| Compound | Case | Functional | Remark | log10 of the reaction rate per free site (s⁻¹) from the gas at 1 Torr and 25 °C | log10 of the reaction rate per free site (s⁻¹) from the gas at 1 Torr and 250 °C | log10 of the reaction rate per free site (s⁻¹) from the gas at 1 Torr and 600 °C | log10 k_ads→TS (s⁻¹) at 25 °C, adsorbed state as reactant | log10 k_ads→TS (s⁻¹) at 250 °C, adsorbed state as reactant | log10 k_ads→TS (s⁻¹) at 600 °C, adsorbed state as reactant |
|---|---|---|---|---|---|---|---|---|---|
| silicon (100)-(2×1) with a single fluorine on each dimer atom | etch step (*Si)2SiF2 + HF(g) → (*Si)SiF3 + *SiH (HF breaking the Si-Si back bond; once the site has reacted with 1 F2), 1.18 nm² supercell | transition-state theory on r²SCAN+rVV10 | this method missed its lab check on barriers | -13.3 | -6.5 | -2.7 | -9.3 | -0.1 | 4.7 |